Simulation summary

* NbAl3 (space group I4/mmm), Ca migration by the vacancy mechanism, on Al's site, paired with a vacancy of Al: PBEsol on r2SCAN geometries (remark: not checked against measurements; activation energies built on it missed their lab check) activation energy for migration within the (001) plane 1.40 eV, upper bound on the 3D migration barrier 2.04 eV, highest saddle-point energy for solute jumps, relative to the most stable solute–vacancy pair 1.40 eV
* diffusion of the pair of substitutional Ag and a vacancy on Al sites in bulk L12 Al3Sc: r²SCAN (remark: not checked against measurements) barrier to migration 1.11 eV